Calculations on the (11-20) surface of Cs2PbF6 (P-3m1, trigonal) (12.8 Å thick film) with PET-MAD-S 1.6+D3(BJ) (machine-learned potential) yield a surface energy of 0.4 J/m2.
Calculations on the (11-20) surface of BaSrPdGa (R3m, rhombohedral) (6.7 Å thick film) with MACE-MPA-0 (machine-learned potential) yield a surface energy of 0.5 J/m2.
Calculations on the (11-20) surface of silver indium diselenide (R3m, rhombohedral) (6.5 Å thick film) with r2SCAN+D3(BJ) yield a surface energy of 0.4 J/m2.
Calculations on Zr2Zn3Al3 (Pmmm, orthorhombic) with DFT (LDA) yield a density of states within about 0.4 eV of the Fermi level of 0.286 states/eV per atom.
With DFT-r2SCAN, we obtain for neutral lanthanum on the yttrium site (La_Y) (site 1 of 2) in La12Y3In (P4/mmm, tetragonal) (periodic cell with 32 atoms) a density of states within about 0.4 eV of the Fermi level of 1.407 states/eV per atom.
Calculations on tricopper germanide (Pm-3m, cubic) with GAM yield a density of states within about 0.2 eV of the Fermi level of 0.300 states/eV per atom and a mean Fermi velocity of 10.27 10⁵ m/s.
Calculations on a neutral Al vacancy (site 2 of 3) in FeIr4Al3 (P4/mmm) (32-atom cell) with DFT-r2SCAN yield a density of states within about 0.4 eV of the Fermi level of 0.166 states/eV per atom, a spin polarisation near the Fermi level of 29.64 %, a net spin moment of the cell of 17.72 μB and a largest spin moment on one atom of 3.471 μB.
Calculations on TaRhCuGa (F-43m, cubic) with HISS yield a computed smallest direct gap of 1.609 eV.
Calculations on the (10-10) surface of Na6OTe2 (P-3m1, trigonal) (17.6 Å thick film) with DFT-HSE06 yield an electron affinity of 2.9 eV.
With r2SCAN+rVV10, we obtain for N substituting for O (site 2 of 4) in VP2O7 (P1) (1 in 28) (remark: doubtful) a computed widest gap near the Fermi level of 1.389 eV.
With DFT-HSE06, we obtain for silicon at the gallium position (Si_Ga) in Nb3GaC2 (P6_3/mmc, hexagonal) (1 of 8 replaced) a substitution energy of 0.3 eV.
With DFT-PBEsol, we obtain for the (11-20) surface of Y3C (R-3m, rhombohedral) (7.1 Å thick film) a work function of 2.9 eV.